## aqueous [AsO(C2H3O2)(OH)]⁻, trigonal pyramidal, singlet, ligand bound by 1 carboxyl O; ligand, in any protonation state: acetate
B3LYP-D4/C-PCM with 12 explicit outer waters results
average As–O(carboxyl) bond length: 2.043 Å
⟨r(As–O_oxo)⟩: 1.705 Å
d_avg(As–OH): 1.814 Å
number of hydrogen bonds donated to outer-sphere water molecules: 1
count of accepted hydrogen bonds from outer-sphere water: 6